orthorhombic In2CrTeO8 (space group Cmmm, #65), Br-on-O substitution (next to 1 Cr), 1 in every 16 substituted / r2SCAN+rVV10 / total magnetization of the cell: 5 Bohr magnetons / highest spin magnetic moment among all atomic sites: 2.326 Bohr magnetons